DFT results

## orthorhombic BaFe2N2 (Ibam, No. 72)
DFT-r2SCAN results
formation energy from the elements: -0.44 eV per atom

## rhombohedral LiCuNi3O8 (R-3m, No. 166)
r2SCAN+U results
formation energy from the elements: -0.91 eV per atom

## Be3In2O4 (I-4m2)
DFT-r2SCAN results
crystallographic density D_x: 5.26 g/cm3
energy above the lowest-energy combination of other phases: 196 meV atom⁻¹
E_coh: 5.20 eV per atom
electronic density of states at the Fermi level N(E_F): 0.07 per eV per atom

## trigonal RbK5Si6B18 (P-3m1, No. 164)
DFT-r2SCAN results
crystallographic density D_x: 2.73 g/cm3
energy above the lowest-energy combination of other phases: 30 meV atom⁻¹
E_coh: 4.90 eV per atom

## BaNi2As2 (C2/m), no spin
DFT-r2SCAN results
formation energy from the elements: -0.75 eV per atom

## ScGaSb2 (R3m)
r2SCAN+rVV10 results
formation energy from the elements: -0.46 eV per atom

## (001) monoclinic Pt12(BF4)(PO4)(SO4)10 surface (P2, No. 3)
DFT-r2SCAN results
remark: may be polar
surface energy σ: 0.59 J m⁻²

## BaMgCo4P4 (P4/mmm)
r2SCAN+rVV10 results
calculated band gap: 0.00 eV

## SrFeCuAs2 (P3m1)
DFT-r2SCAN results
formation energy from the elements: -0.57 eV per atom

## Cu3FeGaRh3O9 (P3m1)
r2SCAN+U results
V/N: 11.4 Å3/atom

## Cu3AlP2 (P3m1), no spin
r2SCAN+rVV10 results
calculated band gap: 0.00 eV

## orthorhombic RuSnSi2As5 (Pca2_1, No. 29)
r2SCAN+rVV10 results
formation energy from the elements: -0.14 eV per atom

## Zn2GaMoO5 (P3m1)
DFT-r2SCAN results
largest atom-resolved magnetic moment: 1.69 μ_B
magnetization: 0.00 T
energetic preference for ferromagnetism over the lowest-lying alternative ordering: -103 meV per magnetic atom

## triclinic Cs2Na2Tc2O3(PO4)2 (P-1, No. 2)
DFT-HSE06 results
calculated direct band gap: 2.99 eV
crystallographic density D_x: 4.17 g/cm3
energy above the lowest-energy combination of other phases: 67 meV atom⁻¹

## tetragonal indium monoselenide (I4/mcm, No. 140)
r2SCAN+rVV10 results
V/N: 27.6 Å3/atom

## orthorhombic LiCoBr2F (Ibam, No. 72)
r2SCAN+U results
largest atom-resolved magnetic moment: 2.57 μ_B
magnetization: 0.00 T
energetic preference for ferromagnetism over the lowest-lying alternative ordering: -48 meV per magnetic atom

## half-Heusler CoMnTe
DFT-r2SCAN results
compression modulus: 116 GPa

## triclinic Sr2Zn2SiN4 (P-1, No. 2)
DFT-r2SCAN results
crystallographic density D_x: 4.47 g/cm3
energy above the lowest-energy combination of other phases: 134 meV atom⁻¹
E_coh: 4.10 eV per atom

## (114) TiAl3-type VPd3 surface
DFT-r2SCAN results
work function: 4.52 eV

## orthorhombic GaGeO4(CO2) (Pmmn, No. 59)
r2SCAN+rVV10 results
V/N: 12.9 Å3/atom

## Ba2Ag2PbBi2Te4 (P-3m1)
r2SCAN+rVV10 results
V/N: 36.0 Å3/atom

## orthorhombic Hf2GeN4 (Pnma, No. 62)
DFT-r2SCAN results
V/N: 11.2 Å3/atom

## monoclinic BeAl2Sn2N4 (P2_1, No. 4)
r2SCAN+rVV10 results
crystallographic density D_x: 5.14 g/cm3
energy above the lowest-energy combination of other phases: 71 meV atom⁻¹
E_coh: 5.08 eV per atom
electronic density of states at the Fermi level N(E_F): 0.05 per eV per atom

## orthorhombic CuMnGeO4 (Pnma, No. 62)
r2SCAN+U results
largest atom-resolved magnetic moment: 4.17 μ_B
magnetization: 0.00 T
energetic preference for ferromagnetism over the lowest-lying alternative ordering: -60 meV per magnetic atom